Simulation summary

According to PBE0-D3(BJ)//ωB97X-D3(BJ), the gas-phase dissociative ionization e⁻ + Bi(OMe) → Bi + OCH3⁺ (rearranged) + 2 e⁻ (remark: not checked against measurements) has a 0 K thermochemical limit for the reaction of 9.46 eV.
According to B2GP-PLYP-D3(BJ)//ωB97X-D3(BJ), the gas-phase DEA reaction IrBr(CO)3 + e⁻ → Ir(CO)3⁻ + Br (remark: not checked against measurements) has a 0 K thermochemical limit for the reaction of 0.76 eV.